* Na<sub>15</sub>SrIn<sub>4</sub>O<sub>9</sub>F<sub>11</sub> (space group Pm, #6): r²SCAN cell volume per atom 12 Å³/atom
* TaVSbTe<sub>6</sub> (space group P-1, #2): r²SCAN+rVV10 (remark: the magnetic order is undecided) maximum magnetic moment on an individual atom 1.85 μB, magnetic polarization J 0.00 T, magnitude of the spin polarization at the Fermi level 0.00 %, energy by which FM order is favored over the best competing order -1 meV per magnetic atom